First-principles data

Compound & Symmetry & Case & Theory & Result \\
\hline
Re1 S1 Te1 & F-43m & -3% uniaxial strain along [110] & optB88-vdW & calculated E$_{gap}$ 0.00 eV \\
Au4 Cu2 Li3 & C2/m & - & DFT-PBEsol & D(E) averaged from about 0.2 eV below to about 0.2 eV above E$_F$ 0.250 states/eV per atom \\
Au3 Bi1 Cu1 In1 & P3m1 & - & M06-SX & D(E) averaged from about 0.2 eV below to about 0.2 eV above E$_F$ 0.288 states/eV per atom \\
Cl1 I1 Zr1 & P1 & P1 order & rVV10 & hole effective mass (harmonic mean over directions) 0.934 m0; Voigt–Reuss–Hill shear modulus 14.97 GPa; Hill Young's modulus E$_H$ 37.91 GPa; highest Gamma-point phonon wavenumber of the calculated cell 290.1 cm^-1; E − E(C2/m ordering) 35.31 meV atom⁻¹; Poisson's ratio (Hill) 0.266 \\
Ag2 Al3 Y2 & C2/m & - & r2SCAN+rVV10 & D(E) averaged from about 0.2 eV below to about 0.2 eV above E$_F$ 0.427 states/eV per atom \\
ordered PbCd$_{0.5}$Zn$_{0.5}$Se$_2$ & Pm & at 0.5 GPa & PET-MAD-S 1.6 (machine-learned potential) & volume per atom 30.9 Å^3/atom \\
CsRbCd2SbAs & Amm2 & - & PET-OMAD-S (machine-learned potential) & Voigt–Reuss–Hill shear modulus 11.72 GPa; Hill Young's modulus E$_H$ 29.32 GPa; highest Gamma-point phonon wavenumber of the calculated cell 155.0 cm^-1; E − E(Imm2 ordering) -2.748 meV atom⁻¹; Poisson's ratio (Hill) 0.251; polycrystalline longitudinal sound velocity 2.525 km/s \\
Au1 Br7 Rb2 & I4/mmm & - & DFT (r2SCAN) & conduction-band effective mass 0.36 m0 \\
Fe7 N2 Tl1 & P4/mmm & - & DFT (LDA) & calculated E$_{gap}$ 0.00 eV \\
CTe$_2$ (carbon ditelluride) & Pbcn & +1.2% biaxial strain in the (001) plane & r2SCAN+D3(BJ) & hole effective mass (harmonic mean over directions) 0.522 m0; E$_{strain}$ 0.416 meV atom⁻¹; average in-plane stress (tensile positive) 0.155 GPa \\
HgSnBi & I4mm & - & DFT-PBEsol & calculated density 10.94 g/cm^3; mean NN distance 3.230 angstrom; length of lattice vector a 3.471 angstrom; unit cell dimension c 13.31 angstrom; mean distance d$_{avg}$ of the 12 nearest atoms from the Hg site 3.328 angstrom \\
Al1 Cr1 F6 & R-3 & - & MACE-MPA-0 (machine-learned potential) & C44 61.61 GPa; Poisson's ratio (Hill) -0.008; polycrystalline longitudinal sound velocity 5.573 km/s; polycrystalline shear wave velocity 3.956 km/s; Debye temperature from elastic wave velocities 546.6 K \\
Cr3 Ge2 V3 & Pmm2 & - & PET-OMat-S (machine-learned potential) & volume per atom 12.7 Å^3/atom \\
Ni3 Pt1 Sb4 Ti3 & Cm & - & DFT-PBEsol & enthalpy of formation -0.63 eV/atom \\
Co1 Fe2 Ge8 Ni1 & Immm & - & DFT (r2SCAN) & enthalpy of formation 0.10 eV/atom \\
CrNi & P4/mmm & - & DFT-PBEsol & enthalpy of formation 0.03 eV/atom \\